Within r²SCAN, Sr<sub>2</sub>NiSn<sub>3</sub> (Fmmm, no. 69) is found to have a CIELAB lightness L* of 71, a CIELAB a* (+ red, − green) of 0.00, a CIE 1976 b* coordinate of -1 and a C* (CIELAB color) of 1.